{"formula": "m-HfO2", "case": "H_i-F_i pair, charge -1, spin 1/2, about C1 symmetry, nucleus: O with 4 Hf at 2.14 to 2.27 Å, 2.15 Å from the atom with the most spin", "xc": "HSE06", "remark": "this charge is never the stable one", "isotropic ¹⁷O hyperfine coupling a [MHz]": -1.72, "axial ¹⁷O hyperfine coupling b (A∥ = a + 2b) [MHz]": -6.59, "quadrupole coupling eQVzz/h of ¹⁷O [MHz]": 0.33, "field-gradient asymmetry η": 0.26, "net spin on the atom (in its Voronoi cell) [electrons]": 0.081, "net p spin on the atom (in its PAW sphere) [electrons]": 0.018}
{"formula": "α-quartz SiO2", "case": "Sn_Si, charge -1, spin 1/2, about C1 symmetry, nucleus: O with 2 Si at 1.61 to 1.62 Å, 3.33 Å from the atom with the most spin", "xc": "DD-PBE0 on HSE06 geometries", "remark": "a lower, rearranged state exists", "isotropic ¹⁷O hyperfine coupling a [MHz]": -20.2, "axial ¹⁷O hyperfine coupling b (A∥ = a + 2b) [MHz]": -1.92, "quadrupole coupling eQVzz/h of ¹⁷O [MHz]": -5.60, "net spin on the atom (in its Voronoi cell) [electrons]": 0.039}